{"compound": "Si52N56H16 supercell representing Si-rich amorphous SiN:H with 13 at% H", "system": "reaction Si-H + HCl → Si-Cl + H2 of one molecule with one Si-H bond, at one 1.49 Å bond picked as typical, with the attacked Si bonded to 1 H, 1 N and 2 Si, and the leaving H to 1 Si, at the transition state", "method": "r2SCAN+rVV10", "remark": "the glass is a bond-switching model", "imaginary frequency ν‡ with the rest of the glass network frozen [1/cm]": 269, "Si(attacked)–H(leaving) distance [Å]": 1.81, "distance between the attacked Si and the Cl of the molecule [Å]": 2.87, "r(Cl_mol···H_transferred) [Å]": 2.07, "H–H distance between the leaving and transferred atoms [Å]": 0.81}
{"compound": "porous OSG (SiCOH) network of composition Si27C18O45H54 with three Si atoms for every two methyl groups", "system": "reaction Si-CH3 + CH3OH → Si-OCH3 + CH4 of one molecule with one Si-CH3 bond, transition structure for one typical scissile bond (originally 1.84 Å), attack at Si bearing 3 O and 1 C, leaving-group C attached to 3 H and 1 Si at 109°, 111° and 112° to the intact bond", "method": "r2SCAN+rVV10", "remark": "the glass is a bond-switching model", "imaginary frequency ν‡ with the rest of the glass network frozen [1/cm]": 1119, "Si(attacked)–C(leaving) distance [Å]": 2.20, "distance between the attacked Si and the O of the molecule [Å]": 1.81, "r(O_mol···H_transferred) [Å]": 1.16, "C···H distance (leaving atom to transferred atom) [Å]": 1.43}
{"compound": "a-MgSiO3", "system": "reaction Mg-O + H2 → Mg-H + H-O of one molecule with one Mg-O bond, at one 2.02 Å bond picked for a low product, with the attacked Mg bonded to 5 O, and the leaving O to 1 Si and 2 Mg at angles of 91° and 137° to the bond, at the transition state", "method": "r2SCAN+rVV10", "remark": "a learned potential made the glass; other bonds change too", "imaginary frequency ν‡ with the rest of the glass network frozen [1/cm]": 238, "Mg(attacked)–O(leaving) distance [Å]": 2.70, "distance between the attacked Mg and the attacking H of the molecule [Å]": 2.00, "H···H distance (attacking atom of the molecule to transferred atom) [Å]": 1.93, "O···H distance (leaving atom to transferred atom) [Å]": 1.00}
{"compound": "borophosphosilicate glass (Si28B6P4O75, B:P:Si = 3:2:14)", "system": "reaction B-O + CH3OH → B-OCH3 + H-O of one molecule with one B-O bond, transition state of attack on B bonded to 3 O at one representative 1.35 Å bond, leaving O bonded to 1 B and 1 Si, 149° bond angle at that O", "method": "r2SCAN+rVV10", "remark": "the glass is a bond-switching model; the attacked bond doesn't fully break", "imaginary frequency ν‡ with the rest of the glass network frozen [1/cm]": 944, "B(attacked)–O(leaving) distance [Å]": 1.64, "distance between the attacked B and the O of the molecule [Å]": 1.53, "r(O_mol···H_transferred) [Å]": 1.30, "O···H distance (leaving atom to transferred atom) [Å]": 1.15}
{"compound": "Si28B24N54C8H10 model of amorphous SiBCN with 8 at.% hydrogen", "system": "reaction B-N + CH3OH → B-OCH3 + H-N of one molecule with one B-N bond, at one 1.51 Å bond picked as typical, with the attacked B bonded to 2 N and 1 C, and the leaving N to 1 B and 2 Si at angles of 124° and 140° to the bond, at the transition state", "method": "r2SCAN+rVV10", "remark": "the glass is a bond-switching model; the attacked bond doesn't fully break", "imaginary frequency ν‡ with the rest of the glass network frozen [1/cm]": 1470, "B(attacked)–N(leaving) distance [Å]": 1.77, "distance between the attacked B and the O of the molecule [Å]": 1.57, "r(O_mol···H_transferred) [Å]": 1.22, "N···H distance (leaving atom to transferred atom) [Å]": 1.34}
{"compound": "a-Al3O3N", "system": "reaction Al-O + H2 → Al-H + H-O of one molecule with one Al-O bond, at one 1.76 Å bond picked as typical, with the attacked Al bonded to 2 O and 2 N, and the leaving O to 3 Al at angles of 93° and 137° to the bond, at the transition state", "method": "r2SCAN+rVV10", "remark": "a learned potential made the glass; other bonds change too; the attacked bond doesn't fully break", "imaginary frequency ν‡ with the rest of the glass network frozen [1/cm]": 206, "Al(attacked)–O(leaving) distance [Å]": 1.96, "distance between the attacked Al and the attacking H of the molecule [Å]": 1.76, "H···H distance (attacking atom of the molecule to transferred atom) [Å]": 1.26, "O···H distance (leaving atom to transferred atom) [Å]": 1.06}
{"compound": "a-ZrSiO4", "system": "reaction Zr-O + NH3 → Zr-NH2 + H-O of one molecule with one Zr-O bond, at one 1.93 Å bond picked for a low transition state and for a low product, with the attacked Zr bonded to 7 O, and the leaving O to 2 Zr at an angle of 116° to the bond, at the transition state", "method": "r2SCAN+rVV10", "remark": "a learned potential made the glass; other bonds change too; the attacked bond doesn't fully break", "imaginary frequency ν‡ with the rest of the glass network frozen [1/cm]": 869, "Zr(attacked)–O(leaving) distance [Å]": 2.05, "distance between the attacked Zr and the N of the molecule [Å]": 2.45, "r(N_mol···H_transferred) [Å]": 1.32, "O···H distance (leaving atom to transferred atom) [Å]": 1.16}
{"compound": "a-Al2SiO5", "system": "reaction Al-O + HCl → Al-Cl + H-O of one molecule with one Al-O bond, in the transition state of attack at Al bonded to 5 O, leaving O bonded to 3 Al at 124° and 127° to the reacting bond, a single 1.92 Å bond selected for low TS energy", "method": "r2SCAN+rVV10", "remark": "a learned potential made the glass", "imaginary frequency ν‡ with the rest of the glass network frozen [1/cm]": 196, "Al(attacked)–O(leaving) distance [Å]": 2.14, "distance between the attacked Al and the Cl of the molecule [Å]": 2.61, "r(Cl_mol···H_transferred) [Å]": 1.36, "O···H distance (leaving atom to transferred atom) [Å]": 1.58}